First-principles data

r²SCAN+rVV10 run on tetragonal MoRu2Ti3 (P4/mmm), Fe dopant on a Ru site, sublattice concentration 1/8 finished: ΔE_sub = 1.4 eV
LDA run on rhombohedral ordered Hg0.2Zn0.8Se0.2Te0.8 (R3m), Al dopant on a Hg site, sublattice concentration 1/4 (remark: doubtful: it includes the strain energy of another functional's geometry) finished: ΔE_sub = -0.1 eV
BEEF-vdW run on rhombohedral Al3Ca2Pd (R-3m), Ge dopant on an Al site, sublattice concentration 1/12 (remark: doubtful: it includes the strain energy of another functional's geometry) finished: ΔE_sub = -0.2 eV
MACE-MPA-0 (machine-learned potential) run on tetragonal FPRhSr (P4/nmm), Ga dopant on a Rh site, sublattice concentration 1/8 finished: ΔE_sub = 1.3 eV
r²SCAN+rVV10 run on Heusler GeLiNi2, Cu dopant on a Ni site, sublattice concentration 1/16 finished: ΔE_sub = 0.4 eV
r²SCAN run on monoclinic C5Sc8 (C2/m), Hf dopant on a Sc site (site 2 of 3), sublattice concentration 1/16 finished: ΔE_sub = -0.2 eV
r²SCAN run on tetragonal Al3MoNbTi3 (P4mm), Ga dopant on an Al site (next to 4 Al, 4 Nb and 4 Ti), sublattice concentration 1/12 finished: ΔE_sub = -0.1 eV
MS-PBEl run on hexagonal Ca2CuP2Pd (P-6m2), Pt dopant on a Pd site, sublattice concentration 1/4 (remark: doubtful: it includes the strain energy of another functional's geometry) finished: ΔE_sub = -0.2 eV
WC run on tetragonal Cu2La2O5 (P4_2/m), Hf dopant on a La site, sublattice concentration 1/8 (remark: doubtful: it includes the strain energy of another functional's geometry) finished: ΔE_sub = -0.2 eV
PET-OMat-S (machine-learned potential) run on rock-salt InN (Fm-3m), Zn substituting for In, 1 in 16 finished: ΔE_sub = 0.7 eV
LDA run on trigonal Al3InN6Sc2 (P-3m1), B dopant on an Al site (site 2 of 2), sublattice concentration 1/12 (remark: doubtful: it includes the strain energy of another functional's geometry) finished: ΔE_sub = 4.3 eV
PET-OMat-S (machine-learned potential) run on tetragonal Ga6Pu (P4/nbm), Al dopant on a Ga site (5-fold site), sublattice concentration 1/24 (remark: not the ground state) finished: ΔE_sub = 0.1 eV
HSE06 run on orthorhombic Mo13Ta3 (Amm2), Sc dopant on a Ta site (site 1 of 2), sublattice concentration 1/6 (remark: doubtful) finished: ΔE_sub = 1.2 eV
HSE06 run on rhombohedral Ba2LaO6Ta (R-3), Fe dopant on a Ta site, sublattice concentration 1/4 (remark: doubtful: it includes the strain energy of another functional's geometry) finished: ΔE_sub = 8.1 eV
rVV10 run on Hf4S4SeTe3 (P3m1), Nb substituting for Hf (next to 3 S and 3 Se), 1 in 12 finished: ΔE_sub = 2.1 eV
r²SCAN run on orthorhombic Au4In3MgSr2 (C222), Li dopant on an Au site (site 1 of 3), sublattice concentration 1/12 finished: ΔE_sub = 0.2 eV